DFT results

C2 Ta1 V1 (110) surface (No. 123), slab thickness = 6.5 Å | revPBE+SOC | work function 3.54 eV
Mg2 Zn1 (101) surface (No. 139), slab thickness = 9.3 Å | PBE | work function 3.70 eV
Bi1 Na6 Sb1 (11-20) surface (No. 187), slab thickness = 8.1 Å | PBE+D3 | work function 3.06 eV
AgCu2Sn (Cmcm), (001) surface, 6.6 Å film | r2SCAN | work function 4.56 eV
B2 TiCo (Pm-3m), (110) surface, 4.2 Å film | vdW-DF | work function 3.59 eV
yttrium platinum antimonide (110) surface (No. 216), slab thickness = 9.2 Å | r²SCAN+rVV10 | work function 3.62 eV
copper (001) surface, slab thickness = 5.5 Å | PBEsol+D3(BJ) | work function 4.38 eV [observed: work function 4.6 eV (single crystal, (001) face)]
rock-salt hafnium(IV) carbide (110) surface, slab thickness = 6.5 Å | PBE | work function 3.32 eV [observed: HfC (Fm-3m): work function 4 eV]